## α-Al<sub>2</sub>O<sub>3</sub>, Mo on the Al site, charge +1, spin 1, about C1 symmetry, nucleus: O with 3 Al at 1.85 to 2.01 Å and 1 Mo at 1.99 Å, 1.99 Å from the atom with the most spin
HSE06 results
isotropic ¹⁷O hyperfine coupling a: -0.47 MHz
axial ¹⁷O hyperfine coupling b (A∥ = a + 2b): 3.28 MHz
quadrupole coupling eQVzz/h of ¹⁷O: 2.15 MHz
field-gradient asymmetry η: 0.77
net spin on the atom (in its Voronoi cell): 0.093 electrons
net p spin on the atom (in its PAW sphere): 0.040 electrons

## HfO2 (Pca21), Ta on Hf's site next to Zr on Hf's site, charge -1, spin 1, about C1 symmetry, nucleus: O with 2 Hf at 2.03 to 2.10 Å and 1 Zr at 2.16 Å, 3.56 Å from the atom with the most spin
r²SCAN on HSE06 geometries results
remark: the electron may be partly the host's own; in a test radical the isotropic part was over 25% off the all-electron value
isotropic ¹⁷O hyperfine coupling a: -6.38 MHz
axial ¹⁷O hyperfine coupling b (A∥ = a + 2b): -1.40 MHz

## monoclinic ZrO2 (P21/c), N on O's site next to Nb on Zr's site, charge -1, spin 1/2, on the O site with 4 Zr at a mean 2.21 Å, about C1 symmetry, nucleus: O with 1 Nb at 2.03 Å and 2 Zr at 2.08 to 2.14 Å, 2.03 Å from the atom with the most spin
r²SCAN on HSE06 geometries results
remark: in a test radical the isotropic part was over 25% off the all-electron value
isotropic ¹⁷O hyperfine coupling a: 0.14 MHz
axial ¹⁷O hyperfine coupling b (A∥ = a + 2b): -2.95 MHz